SiMe2(NMe2)2 adsorbed on amorphous HfO2 with 6.7 F per nm², coverage 0.84 per nm², intact; r2SCAN+rVV10 (remark: one small patch, and a learned potential made the glass; the surface is metastable, as it has a lower form); shortest bond from adsorbate N to surface Hf: 2.51 Å; largest change in Si-N bond length on adsorption: 0.088 Å; largest change in C-N bond length on adsorption: 0.052 Å; largest change in C-H bond length on adsorption: -0.016 Å
SiBrN(CH3)2* on Si-terminated HfSi(210) (cell axes b < c < a); rev-vdW-DF2; shortest bond from adsorbate N to surface Hf: 2.44 Å; shortest bond from adsorbate Si to surface Hf: 2.54 Å; shortest bond from adsorbate Si to surface Si: 2.72 Å; shortest bond from adsorbate Br to surface Hf: 2.85 Å; longest C-N bond length within the adsorbate: 1.49 Å; N-Si bond length within the adsorbate: 1.85 Å